DFT results

When an m-HfO2 (001) slab in vacuum (P21/c, 6 cation layers) (2×1 surface cell, unpassivated surfaces, 2 Lu_Hf and 1 V_O per 53 Å² supercell, dopants in the first (outermost) cation layer) is calculated with r2SCAN+rVV10 (remark: not checked against measurements), the Lu solution energy with bixbyite Lu2O3 as source and monoclinic HfO2 as sink is -0.104 eV per Lu and the E_vac offset change vs. undoped film (dopant-side face − far face) is -0.41 eV.